First-principles data

Q: What does r²SCAN give for MgSn2Sr (space group #123)?
A: The ε2^inter(3 eV) is 8.6 and the ε2^inter(5 eV) is 4.9.

Task: estimate the r²SCAN result for FeRhSi (space group #129).
Answer: ε2^inter(3 eV) 15 and ε2^inter(5 eV) 8.1

Q: What does r²SCAN give for Ba2Pd6Sb (space group C2/m)?
A: The ε2^inter(3 eV) is 10 and the ε2^inter(5 eV) is 6.9.

Task: estimate the r²SCAN result for Yb2Ni12P7 (space group P-6).
Answer: ε2^inter(0.5 eV) 83, ε2^inter(0.75 eV) 47, ε2^inter(1 eV) 36, ε2^inter(1.25 eV) 28, ε2^inter(1.5 eV) 19 and ε2^inter(2 eV) 15